r2SCAN run on Hf2CuAl (space group Amm2) finished: colour CIELAB (L*) = 73, colour CIELAB (a*) = -1, colour CIELAB (b*) = 7, colour CIELAB (C*) = 7
r2SCAN+rVV10 shifted to the HSE06 gap run on CuP4S3Br (space group Cmce) finished: refractive index at long wavelengths = 2.44, electronic permittivity = 5.97, refractive index at 589 nm = 2.59, birefringence at long wavelengths = 0.196, birefringence at 589 nm = 0.244, onset of direct absorption at 1 per μm = 2.97 eV
r2SCAN+rVV10 run on orthorhombic Ba2LaMnTe5 (space group Cmc21, no. 36) finished: sizes of spin moments (with spin-orbit coupling, Mn) = 4.16 μB
r2SCAN run on cubic SrPd4In (space group F-43m, no. 216) finished: formation energy = -0.5 eV/atom
r2SCAN run on hexagonal SrMg2In3 (space group P63/mmc, no. 194) finished: resistivity times mean free path along worst axis = 33.9 ×10⁻¹⁶ Ω m²
r2SCAN+U run on monoclinic BiCo3O8 (space group P21, no. 4) finished: nearest neighbours (Co–O) = 1.81 Å, nearest neighbours (Bi–O) = 2.14 Å
r2SCAN run on orthorhombic CaRhGa2 (space group Pnma, no. 62) finished: unscreened plasma energy of free electrons = 2.27 eV, least unscreened plasma energy over polarisations = 2.00 eV, lowest plasmon = 13.87 eV, plasmonic quality −ε1/ε2 at 633 nm = 0.03, sunlight absorbed by an opaque piece = 46 %, daylight through a 10 nm film = 27 %
r2SCAN run on Ag6AuSb (space group P4/mmm) finished: electrons per atom (filled shells, Ag 4d) = 9.9, band centre from the Fermi level (filled shells, Ag 4d) = -4.90 eV, electrons per atom (filled shells, Au 5d) = 9.8, band centre from the Fermi level (filled shells, Au 5d) = -4.32 eV, electrons per atom (filled shells, Sb 5s) = 1.8, band centre from the Fermi level (filled shells, Sb 5s) = -9.56 eV